{"compound": "As2SSe2", "space_group": "C2/m, No. 12", "system": "pressurized to 0.5 GPa", "method": "rev-vdW-DF2", "remark": "doubtful", "onset of strong absorption (10 per μm) [eV]": 1.100}
{"compound": "HfPo", "space_group": "P6_3/mmc, No. 194", "method": "N12", "formation energy [eV per atom]": -0.02}
{"compound": "thoreaulite (Ta2SnO6)", "system": "[010] axis strained uniaxially by +2%", "method": "HSE", "calculated smallest direct gap [eV]": 3.188, "energy relative to the unstrained cell [meV/atom]": 2.540, "uniaxial stress, positive in tension [GPa]": 3.153}
{"compound": "ScRuSn5", "space_group": "P4/mmm, No. 123", "method": "HSE", "calculated band gap [eV]": 0.00}